DFT results

near-interface V_O–F defect in the a-Al2O3/β-Ga2O3(-201) stack, 0.7 Å into the a-Al2O3 from interface 2 by HISS (remark: one site in one model; shallow levels aren't counted) => stable charge across the gap of β-Ga2O3 1 e
Pt(111)-supported Ni5 cluster, lowest-energy structure found, unreacted with the surface by RPBE (remark: the same calculation in r2SCAN+rVV10 missed its lab check) => binding energy per atom against isolated adatoms (positive if bound) 0.25 eV, energy to detach one atom as an isolated adatom 0.49 eV, energy per atom relative to the bulk metal 0.49 eV, binding energy per atom against free atoms (positive if bound) 3.64 eV, energy to split into adsorbed clusters of 3 and 2 atoms 0.66 eV